Task: estimate the r2SCAN+rVV10 result for ZrO₂ (polar orthorhombic Pca2₁) doped with Nd on 12.5% of the cation sublattice and charge-balanced by vacancies on 3.12% of O sites (relaxed lattice parameters and positions (zero stress), one Zr₂₈Nd₄O₆₂ SQS, no configurational averaging) (remark: the polar phase is strongly distorted).
Answer: cell volume normalised by the number of cation sites 34.91 Å3 and mean polar shift of the anions from ideal fluorite positions 0.174 Å

Task: estimate the a mean-field microkinetic model on rev-vdW-DF2 (worse than guessing on published processes) result for thermal ALD of Ir on Ir(111) from IrCp(CO)2, then O2, then CH3OH (doses: 10 Pa for 2 s then 100 Pa for 10 s then 100 Pa for 10 s, with 5 s purges) (remark: this model missed its lab check; the precursor already loosens a ligand as it lands; the model has no sink for the precursor's carbon, so any that stays limits growth; no growth of Ir, with solid C favoured; that may be false, as this functional puts deposition too far uphill).
Answer: net growth per cycle of iridium at a deposition temperature of 100 °C 0.00 atoms/nm² and net growth per cycle of iridium at a deposition temperature of 200 °C 0.00 atoms/nm²

Task: estimate the rev-vdW-DF2 result for the Si-terminated PtSi(011) surface with one Si atom at 5.1 Å depth replaced by Hf (shortest axis b, longest axis c) (remark: this method missed its lab check on pure metals).
Answer: substitutional energy of Hf at the Si site (μ_Hf and μ_Si from the pure solids) 0.17 eV

Task: estimate the r2SCAN+rVV10 result for an antiparallel bilayer of PtSe2 on GaSe sliding from AbbA BaC to AbbA CbA stacking (site letters run upward, cations lowercase and anions uppercase, layers constrained to equal in-plane lattice constants) (remark: not checked against measurements; the shear stress is rough).
Answer: peak interlayer shear stress (out of AbbA BaC stacking) 303 MPa

Q: What does rev-vdW-DF2 give for SiCl3 adsorbed on Sc/Si-terminated ScSi(010) (axes c < a < b) (remark: the program warned about an electronic state; some starts fell apart, so it may be short-lived)?
A: The shortest Si–Sc bond length between adsorbate and surface is 2.70 Å, the shortest Cl–Sc bond length between adsorbate and surface is 2.60 Å and the longest Cl–Si bond in the adsorbed species is 2.48 Å.

Task: estimate the r2SCAN-D4//ωB97X-D3(BJ) result for the gas-phase dissociation GeCl2(NEt2) → GeCl(NEt2) + Cl (remark: not checked against measurements).
Answer: BDE at 0 K 2.21 eV

Q: What does transition-state theory on optB88-vdW//r2SCAN+rVV10 give for HfCl4 adsorbed on a full inhibitor layer of butanethiol (bound by BuSH → C4H9S* + ½ H2; 5.9 per nm²), less one molecule per cell, on bare Mo(110) slab (1.54 nm² supercell, gas pressure 10 Pa) (remark: not checked against measurements; it binds more strongly between the inhibitors; rates may be too high at low temperature; the adsorbed precursor has a lower state, perhaps behind a barrier; with estimated vibrations)?
A: The log10 θ_eq of the intact molecule at 250 °C, neglecting reactions is -7.6.

Task: estimate the HSE06-D3(BJ)//r2SCAN+rVV10 with a ωB97M-V cluster correction result for the etch step (*Si)3Si• + SF6(g) → (*Si)3SiF + SF5(g) (the dangling bond taking F from SF6) on Si(111), with one H on each top Si atom (1.15 nm² cell) (remark: r2SCAN+rVV10 missed its lab check on barriers; semilocal DFT tends to lower or remove radicals' barriers).
Answer: intrinsic activation barrier (referenced to the adsorbed reactants) 0.65 eV, E(TS) − E(separated reactants) 0.47 eV, reverse activation energy relative to the adsorbed products 2.14 eV and overall activation energy (maximum energy rise from any state to any later state, desorption included) 0.65 eV

Task: estimate the r2SCAN meta-GGA result for an O atom (bonded to 3 In and 1 Zn at 2.11 to 2.35 Å) in amorphous multicomponent oxide with In, Ga and Zn cations in a mole ratio of 5:1:3 (quenched, defect-free, sample ID 1) (remark: such values missed their lab check; a learned potential made the glass).
Answer: ¹⁷O quadrupole coupling C_Q (eQV_zz/h) 3.83 MHz and asymmetry parameter η of the electric field gradient tensor 0.04

Task: estimate the ωB97M-V//r2SCAN+rVV10 result for MeCHO adsorbed on hydroxylated anatase TiO2(001), with 4.7 terminal OH per nm² (coverage 0.78 per nm², reacted: C2H5O2 (with OH from the surface, on Ti)) (remark: not checked against measurements; the real surface's reconstruction is left out; other products may be lower).
Answer: energy change on reactive adsorption of the gas-phase molecule (negative if exothermic) -0.80 eV

Q: What does RPBE//rev-vdW-DF2 give for the reaction Al(dmap)Cl* → Al(dmap)* + Cl* on Al/Ni-terminated NiAl(110) (dmap: 1-dimethylamino-2-propoxide) (remark: this method puts whole depositions too far uphill)?
A: The reaction energy E_rxn, non-interacting separate adsorbates is 0.73 eV.

Q: What does r2SCAN+rVV10 give for one H2 molecule in hydrogenated amorphous silicon carbonitride (SiCN:H) with 39% H (modelled as Si36N22C28H54) (remark: not checked against measurements; the glass is a bond-switching model)?
A: The ΔE_sol (free gas → lowest-energy site, negative if exothermic, median over 5 cells) is -0.12 eV and the median solution energy over 5 cells with zero-point correction (most favourable site in each, relative to the free gas, negative if bound) is -0.06 eV.

Q: What does ωB97X-D3(BJ) give for gaseous WClBr3⁻ (quartet, anion of: tribromochlorotungsten)?
A: The ZPVE is 0.084 eV, the harmonic frequency of the softest vibrational mode is 18 cm-1 and the highest harmonic vibrational frequency is 346 cm-1.

Task: estimate the transition-state theory on optB88-vdW//r2SCAN+rVV10 result for the reaction HfCp(NMe2)3 → C11H22HfN3* + H* (by C-H scission; HfCp(NMe2)3 = (cyclopentadienyl)tris(dimethylamido)hafnium) at a full inhibitor layer of acetylacetone (enol) (bound by Hacac → C5H7O2* + ½ H2; 2.7 per nm²) on bare W(110) (1.48 nm² cell, gas at 10 Pa) (remark: not checked against measurements; a product has no bond to the surface, and might desorb; with estimated vibrations).
Answer: log10(k_−1/s⁻¹) for the reverse step at 250 °C 1.8

Q: What does r2SCAN+rVV10 give for a C atom (bonded to 3 H and O) of intact adsorbed SiMe3(OMe) on amorphous SiO₂ after drying, with 1.4 free OH/nm² and exposed, strained Si centers (coverage 0.69 × 10¹⁴ cm⁻²) (remark: one small patch, and a learned potential made the glass; the surface is metastable, as it has a lower form)?
A: The shortest C–H bond length is 1.08 Å, the longest C-H bond distance is 1.09 Å, the length of the C–O bond is 1.47 Å and the height h above the top non-H atom of the adsorbate-free slab is 0.7 Å.

Q: What does ωB97M-V//ωB97X-D3(BJ) give for gas-phase fragmentation of the PS₂⁻ anion to S⁻ and neutral PS (remark: not checked against measurements)?
A: The dissociation energy at 0 K is 4.13 eV.

Q: What does r2SCAN+rVV10 give for Bi single atom on pristine 1H-phase WS₂ monolayer, free-standing (activated state for permeation through the membrane)?
A: The distance from the sheet's mid-plane is 1.10 Å, the Bader charge of Bi is 0.77 e, the Hirshfeld spin moment of Bi is 0.16 μ_B, the N↑ − N↓ is 1 μ_B, the distance of closest approach between Bi and S atoms is 2.42 Å and the distance of closest approach between Bi and W atoms is 2.64 Å.

Q: What does r2SCAN meta-GGA give for antipolar orthorhombic (Pbca) Hf0.5Zr0.5O2 with Ga on 6.25% of the cation sites and compensating vacancies on 1.56% of the O sites (clamped to the polar phase's (001) plane at -1% biaxial strain, in its own lowest orientation, one quasi-random Hf15Zr15Ga2O63 cell) (remark: not checked against measurements)?
A: The film energy relative to the polar orthorhombic phase (Pca2_1) film is -5.6 meV per formula unit.

Task: estimate the optB88-vdW//rev-vdW-DF2 result for Cu(cyclo[CCH2CH2CHCHCH2CH2CH]) adsorbed on Al-terminated θ-CuAl2(001) (remark: the same calculation in rev-vdW-DF2 missed its lab check; the surface itself rearranges).
Answer: formation energy relative to Cu(s), CH₄(g) and H₂(g) 7.45 eV

Task: estimate the RPBE//r2SCAN+rVV10 result for the reaction Ru(EtCp)2 → C14H17Ru* + H* (dissociative adsorption) on uncovered Ru(0001) surface (A = 1.01 nm² per surface cell) (remark: not checked against measurements).
Answer: pre-reaction adsorption energy, negative when bound 0.78 eV, overall reaction energy, from the separated reactants to the product 1.21 eV and reaction energy relative to the separated reactants, product at the best site found 1.06 eV

Q: What does r2SCAN+rVV10 give for MoCl5 adsorbed on a full inhibitor layer of bis(dimethylamino)dimethylsilane (bound by SiMe2(NMe2)2 + H* → SiC4H12N* + C2H7N; 2.3 per nm²), less one molecule per cell, on hydroxylated m-ZrO₂(1̄11), bridging OH coverage 4.5 nm⁻² (A = 1.33 nm² per cell) (remark: not checked against measurements; includes a rearrangement of the surface)?
A: The molecular adsorption energy (negative if bound) is -3.59 eV.

Task: estimate the r2SCAN+rVV10 result for wurtzite Ga₀.₇₅Sc₀.₂₅N doped with 12.5% Y on the cation sites (zero external stress, single Ga₃₀Sc₁₂Y₆N₄₈ SQS cell, concerted ferroelectric switching via layered hexagonal geometry) (remark: not checked against measurements).
Answer: ferroelectric switching barrier 188.6 meV per formula unit and ΔE(reversed − initial), same dopant site occupancy 4.2 meV per formula unit

Q: What does scalar-relativistic r2SCAN give for the Ni + Rh system (two neutral atoms in free space) (for the lowest state found, signed by the polarity of the rhodium end)?
A: The dipole moment μ at an interatomic distance of 0.3 Å is 1.34 D, the dipole moment μ at an interatomic distance of 0.35 Å is 2.29 D, the dipole moment μ at an interatomic distance of 0.4 Å is 2.70 D, the dipole moment μ at an interatomic distance of 0.45 Å is 2.95 D, the dipole moment μ at an interatomic distance of 0.5 Å is 5.45 D and the dipole moment μ at an interatomic distance of 0.6 Å is 0.72 D.

Q: What does r2SCAN + Landauer transport give for the Σ11 (554)/(-1-18)[1-10] asymmetric tilt grain boundary in bcc Ta (remark: this method missed its lab check)?
A: The Sharvin-corrected specific resistance is 0.792 fΩ m², the mean reflection coefficient for electrons arriving from the (554) grain is 57.5 %, the mean reflection coefficient for electrons arriving from the (1̄1̄8) grain is 58.5 % and the ballistic Landauer conductance per unit area is 0.7319 ×10¹⁵ S/m².